Simulation summary

MoWS4 [P-6m2], neutral S vacancy (next to 3 Mo), 24-atom cell, from the pure elements by SevenNet-l3i5 (machine-learned potential) (remark: doubtful: it includes the strain energy of another functional's geometry) → formation energy E_f 2.6 eV
Sc₂Ni₂SnTe [R3m], neutral Sc vacancy (site 1 of 2), 24 atoms per supercell, pure elements as reference by MACE-MPA-0 (machine-learned potential) → formation energy E_f 2.6 eV
Cd₅ZnSSe₅ [Pm], neutral Cd vacancy (site 5 of 5), 24 atoms per supercell, pure elements as reference by PBE+D3(BJ) (remark: doubtful: it includes the strain energy of another functional's geometry) → formation energy E_f 3.4 eV
TiCuAl₄ [Cmmm], neutral antisite Al on the Cu sublattice, 24 atoms per supercell, pure elements as reference by MACE-MPA-0 (machine-learned potential) → formation energy E_f 0.6 eV
AuSn₂ [Pbca], neutral Sn vacancy (site 1 of 2), 24-atom cell, Sn-rich growth conditions by MACE-MPA-0 (machine-learned potential) → formation energy E_f 0.7 eV
Ga₂Al₃AsSb₄ [Cm], neutral Ga vacancy (next to 4 Sb), 30 atoms per supercell, pure elements as reference by DFT (PBEsol) (remark: doubtful) → formation energy E_f 2.0 eV
TlAlF₄ [I4/mcm], neutral Al vacancy, 24 atoms per supercell, pure elements as reference by DFT-LDA (remark: doubtful: it includes the strain energy of another functional's geometry) → formation energy E_f 13.5 eV
CsVBr₃ [P6₃/mmc], neutral vanadium vacancy, 30 atoms per supercell, pure elements as reference by DFT (PBE) (remark: not the ground state; doubtful: it includes the strain energy of another functional's geometry) → formation energy E_f -0.2 eV
MgCuAl₂ [Cmcm], neutral Cu vacancy, 32 atoms per supercell, pure elements as reference by PET-OMat-S (machine-learned potential) → formation energy E_f 1.2 eV
PdZnAl₄ [R3̄m], neutral antisite Pd on the Zn sublattice, 24 atoms per supercell, pure elements as reference by WC (remark: doubtful: it includes the strain energy of another functional's geometry) → formation energy E_f -1.9 eV
GeSb₂Se₂Te₂ [R3m], neutral Te vacancy (3-fold site), 28 atoms per supercell, pure elements as reference by rVV10 → formation energy E_f 1.4 eV
YAuSn [P6₃mc], neutral antisite Y on the Au sublattice, 36 atoms per supercell, pure elements as reference by WC (remark: doubtful: it includes the strain energy of another functional's geometry) → formation energy E_f 2.2 eV
Sr2ZrTiO6 [I4/m], neutral Ti-on-Sr antisite, 30-atom cell, from the pure elements by DFT (PBE) → formation energy E_f 2.8 eV
ordered Ge₁.₅Si₁.₅N₄ [Cc], neutral Si vacancy (site 1 of 3), 28 atoms per supercell, pure elements as reference by MS2 (remark: doubtful: it includes the strain energy of another functional's geometry) → formation energy E_f 10.9 eV
rock-salt InN, neutral interstitial C atom, 32-atom cell, In-rich growth conditions by PBE+D4 (remark: doubtful: it includes the strain energy of another functional's geometry) → formation energy E_f 3.6 eV
α-TeO2 [P41212], neutral H interstitial, 24-atom cell, O-rich by DFT (PBE) → formation energy E_f 1.1 eV